Computed values

α-cristobalite-like CO2 (space group P41212), (001) surface, 4.2 Å film by GGA-PBE (remark: doubtful: it includes the strain energy of another functional's geometry) => surface energy per unit area -0.40 J m⁻²
AgCuSn (space group I4/mmm), (0 0 1) surface, 19.2 Å film by GGA-PBE => surface energy per unit area 0.43 J m⁻²
chalcopyrite CuGaS2, (1 1 0) surface, 7.5 Å film by GGA-PBEsol => surface energy per unit area 0.53 J m⁻²
wurtzite CdTe, (11-20) surface, 14.0 Å film by GGA-PBE => surface energy per unit area 0.17 J m⁻²
YHg (space group Pm-3m), (1 1 0) surface, 7.8 Å film by SevenNet-0 (machine-learned potential) => surface energy per unit area 0.62 J m⁻²
NbCr3C4 (space group C2/m), (1 0 0) surface, 14.4 Å film by PET-OMat-S (machine-learned potential) => surface energy per unit area 2.05 J m⁻²
L10 AuCu, (1 1 0) surface, 6.1 Å film by GGA-PBEsol (remark: doubtful: it includes the strain energy of another functional's geometry) => surface energy per unit area 1.48 J m⁻²
Pt3NiSi4 (space group P21/m), (0 1 0) surface, 8.8 Å film by r²SCAN => surface energy per unit area 1.65 J m⁻²
ZrCuSiAs (space group P4/nmm), (100) surface, 3.6 Å film by PET-OMAD-S (machine-learned potential) => surface energy per unit area 1.52 J m⁻²
TiPdSi2 (space group Pmc21), (0 1 0) surface, 9.5 Å film by MS2 (remark: doubtful: it includes the strain energy of another functional's geometry) => surface energy per unit area 1.48 J m⁻²
TaW2N3 (space group P-62c), (10-10) surface, 8.7 Å film by SevenNet-0 (machine-learned potential) => surface energy per unit area 1.34 J m⁻²
TiNbSi4 (space group F222), (1 1 0) surface, 8.3 Å film by revPBE (remark: doubtful: it includes the strain energy of another functional's geometry) => surface energy per unit area 2.22 J m⁻²
In3PAsSb (space group Imm2), (010) surface, 8.7 Å film by PW91 (remark: doubtful: it includes the strain energy of another functional's geometry) => surface energy per unit area 0.41 J m⁻²
PbS (space group P63mc), (11-20) surface, 8.2 Å film by GGA-PBE (remark: doubtful: it includes the strain energy of another functional's geometry) => surface energy per unit area 0.26 J m⁻²
rock-salt CdO, (1 1 0) surface, 6.7 Å film by PBE+D3 => surface energy per unit area 1.43 J m⁻² [lab value: CdO (Fm-3m): mean surface energy 0.5 J/m² (rough surface enthalpy from heat of dissolution of powder, heat of solution calorimetry)]
ordered NbAs0.5P0.5 (space group Imm2), (0 1 0) surface, 6.9 Å film by GGA-PBEsol (remark: doubtful: it includes the strain energy of another functional's geometry) => surface energy per unit area 2.61 J m⁻²
h-MgO, (10-10) surface, 18.3 Å film by MACE-MPA-0 (machine-learned potential) => surface energy per unit area 1.02 J m⁻² [lab value: MgO (Fm-3m): surface energy 1.2 J/m² (single crystal, solid-vapour)]
ordered Ge0.5Si0.5O2 (space group Cmmm), (0 1 0) surface, 12.3 Å film by PET-OMat-S (machine-learned potential) => surface energy per unit area 0.88 J m⁻²
α-CuInSe2, (1 1 0) surface, 4.1 Å film by PET-OMat-S (machine-learned potential) => surface energy per unit area 0.28 J m⁻²
HfSnO4 (space group Cmmm), (0 1 0) surface, 6.9 Å film by SevenNet-0 (machine-learned potential) => surface energy per unit area 0.90 J m⁻²
Ti2W3 (space group C2/m), (100) surface, 12.9 Å film by GGA-PBEsol => surface energy per unit area 3.50 J m⁻²
ordered W0.25Mo0.75 (space group Immm), (0 1 0) surface, 4.4 Å film by EAM (force field) => surface energy per unit area 2.27 J m⁻²
B2 AlPd, (1 1 0) surface, 6.5 Å film by MEAM (force field) => surface energy per unit area 1.48 J m⁻²
Co3Cu (space group Pm-3m), (111) surface, 4.1 Å film by EAM (force field) => surface energy per unit area 1.85 J m⁻²
CsKS (space group F-43m), (1 1 0) surface, 13.7 Å film by GGA-PBEsol => surface energy per unit area 0.20 J m⁻²
MgRuN2 (space group R3m), (11-20) surface, 4.9 Å film by GGA-PBE => surface energy per unit area 0.71 J m⁻²
ZrGa3 (space group I4/mmm), (1 0 0) surface, 7.8 Å film by GGA-PBE => surface energy per unit area 1.47 J m⁻²
Sc2In2AlN5 (space group C2/m), (100) surface, 13.7 Å film by MACE-MPA-0 (machine-learned potential) => surface energy per unit area 1.78 J m⁻²
CsCl-type FeRh, (1 1 0) surface, 6.4 Å film by PET-OMat-S (machine-learned potential) => surface energy per unit area 1.94 J m⁻²
InScO3 (space group R3c), (11-20) surface, 8.2 Å film by GGA-PBE => surface energy per unit area 1.24 J m⁻²
Bi2O2Se (space group I4/mmm), (101) surface, 3.7 Å film by LDA (remark: doubtful: it includes the strain energy of another functional's geometry) => surface energy per unit area 0.54 J m⁻²
Au2O3 (space group Fdd2), (0 1 0) surface, 9.6 Å film by MACE-MPA-0+D3(BJ) (machine-learned potential) => surface energy per unit area 1.29 J m⁻²